formula	symmetry	method	volume [Å³/atom]
hexagonal Ga1 Sb1 Zr4	#187	r2SCAN meta-GGA	21